First-principles data

Compound	System	Theory	Dipole moment function μ(R) at R = 0.25 Å [D]	Dipole moment function μ(R) at R = 0.3 Å [D]	Dipole moment function μ(R) at R = 0.35 Å [D]	Dipole moment function μ(R) at R = 0.4 Å [D]	Dipole moment function μ(R) at R = 0.45 Å [D]	Dipole moment function μ(R) at R = 0.5 Å [D]
P + Ba system (two neutral atoms in free space)	lowest electronic state found, positive when Ba carries the partial positive charge	scalar-relativistic r2SCAN	0.41	0.62	-4.65	-4.43	-2.44	-2.37